formula & symmetry & method & result & observed \\
\hline
NaCaTaSe2S2 & Pnma & r2SCAN+rVV10 with independent particles and HSE06's gap & ε$_∞$ (IPA) 5.01; Abbe number 10.3; difference in optical absorption threshold between polarizations 0.13 eV; maximum theoretical power conversion efficiency (PCE) of a solar absorber layer 500 nm thick 2.1 %; optical absorption coefficient α at 589 nm 0.00 per μm & - \\
NiSc6Cl10 & P-1 & r2SCAN+rVV10 with independent particles and HSE06's gap & ε$_∞$ (IPA) 7.08; difference in optical absorption threshold between polarizations 0.11 eV; maximum theoretical power conversion efficiency (PCE) of a solar absorber layer 30 nm thick 16.8 %; optical absorption coefficient α at 589 nm 13.19 per μm & - \\
As8O11 & P1 & r2SCAN with independent particles and G0W0's gap & ε$_∞$ (IPA) 3.54; Abbe number 26.7; difference in optical absorption threshold between polarizations 0.37 eV; optical absorption coefficient α at 230 nm 12.73 per μm & - \\
LiBaP & P4/nmm, no. 129 & r2SCAN+rVV10 with independent particles and HSE06's gap & ε$_∞$ (IPA) 8.66; difference in optical absorption threshold between polarizations 0.49 eV; optical absorption coefficient α at 589 nm 6.60 per μm & - \\
WSi$_2$As$_2$P$_2$ & R3m, no. 160 & r2SCAN+rVV10 with independent particles and HSE06's gap & ε$_∞$ (IPA) 14.49; difference in optical absorption threshold between polarizations 1.59 eV; maximum theoretical power conversion efficiency (PCE) of a solar absorber layer 500 nm thick 15.3 %; optical absorption coefficient α at 589 nm 8.94 per μm & - \\
ThTiBr$_8$ & I$\bar{4}$, no. 82 & r2SCAN+rVV10 with independent particles and HSE06's gap & ε$_∞$ (IPA) 4.28; difference in optical absorption threshold between polarizations 0.01 eV; maximum theoretical power conversion efficiency (PCE) of a solar absorber layer 500 nm thick 10.0 %; optical absorption coefficient α at 589 nm 0.00 per μm & - \\
chalcopyrite CuGaSe$_2$ & - & an independent-particle absorption spectrum (r2SCAN, shifted to HSE06's gap) & ε$_∞$ (IPA) 8.16; IPA birefringence Δn(0) in the static limit 0.010; index of refraction n(λ → ∞) at the independent-particle level 2.86; difference in optical absorption threshold between polarizations 0.11 eV; theoretical energy of the absorption threshold above the fundamental gap 0.09 eV & electronic permittivity 7.3 (298 K, from refractive index squared), size of the birefringence 0.007 (ne > no), refractive index 2.74 (single crystal, at 2480 nm) \\
Li$_{11}$Ta$_3$O$_9$F$_4$ & Cm, no. 8 & r2SCAN+rVV10 with independent particles and HSE06's gap & ε$_∞$ (IPA) 3.98; difference in optical absorption threshold between polarizations 2.49 eV & - \\
Rb2Se3 & Cmc21 & an independent-particle absorption spectrum (r2SCAN+rVV10, shifted to HSE06's gap) & ε$_∞$ (IPA) 5.18; IPA birefringence Δn(0) in the static limit 0.644; index of refraction n(λ → ∞) at the independent-particle level 2.28; difference in optical absorption threshold between polarizations 0.37 eV; theoretical energy of the absorption threshold above the fundamental gap 0.13 eV & - \\
NaTi$_2$(AsO$_4$)$_3$ & R$\bar{3}$c, no. 167 & r2SCAN with independent particles and HSE06's gap & ε$_∞$ (IPA) 3.36; Abbe number 25.7; difference in optical absorption threshold between polarizations 0.12 eV; optical absorption coefficient α at 589 nm 0.00 per μm & - \\
NaCuCO$_3$ & P2$_1$/m, no. 11 & r2SCAN+rVV10 with independent particles and HSE06's gap & ε$_∞$ (IPA) 3.45; Abbe number 15.6; difference in optical absorption threshold between polarizations 1.23 eV; maximum theoretical power conversion efficiency (PCE) of a solar absorber layer 500 nm thick 0.8 %; optical absorption coefficient α at 589 nm 0.00 per μm & - \\
K$_2$PdSe$_2$ & Immm, no. 71 & an independent-particle absorption spectrum (r2SCAN, shifted to HSE06's gap) & ε$_∞$ (IPA) 5.90; theoretical energy of the absorption threshold above the fundamental gap 0.87 eV & - \\
KMgP & P4/nmm, no. 129 & r2SCAN+rVV10 with independent particles and HSE06's gap & ε$_∞$ (IPA) 5.79; difference in optical absorption threshold between polarizations 0.42 eV; maximum theoretical power conversion efficiency (PCE) of a solar absorber layer 500 nm thick 8.8 %; optical absorption coefficient α at 589 nm 0.00 per μm & - \\
B$_4$P$_4$N$_4$Se$_3$ & C2/m, no. 12 & r2SCAN with independent particles and HSE06's gap & ε$_∞$ (IPA) 4.40; Abbe number 15.3; difference in optical absorption threshold between polarizations 0.35 eV; maximum theoretical power conversion efficiency (PCE) of a solar absorber layer 500 nm thick 3.0 %; optical absorption coefficient α at 589 nm 0.00 per μm & - \\
Pb$_2$SBr$_2$ & R$\bar{3}$m, no. 166 & r2SCAN+rVV10 with independent particles and r2SCAN+rVV10's gap & ε$_∞$ (IPA) 7.37; difference in optical absorption threshold between polarizations 0.53 eV & - \\
CaLa$_2$GeCl$_4$ & R$\bar{3}$m, no. 166 & r2SCAN+rVV10 with independent particles and G0W0's gap & ε$_∞$ (IPA) 7.23 & - \\